a collision-limit estimate on PBE0-D3(BJ) run on gas-phase reaction Li(EtCp) → Li + EtCp (remark: not checked against measurements) finished: upper-limit estimate of log10(k∞ / s⁻¹) at T = 200 °C = -19.2, upper-limit estimate of log10(k∞ / s⁻¹) at T = 300 °C = -12.8, upper-limit estimate of log10(k∞ / s⁻¹) at T = 400 °C = -8.4
a collision-limit estimate on r²SCAN-D4//PBE0-D3(BJ) run on gas-phase reaction AlMe2Cl(NH3) → AlMe2Cl + NH3 (remark: not checked against measurements) finished: upper-limit estimate of log10(k∞ / s⁻¹) at T = 200 °C = 4.7, upper-limit estimate of log10(k∞ / s⁻¹) at T = 300 °C = 6.8, upper-limit estimate of log10(k∞ / s⁻¹) at T = 400 °C = 8.3